Simulation summary

Compound; Symmetry; Case; Method; Remark; Defect formation energy at mid-gap [eV]
AlCuSeS; I212121; N_Se, at the chemical potential limit most favorable to the defect; r2SCAN with HSE06 band edges; further charges may be stable; 1.50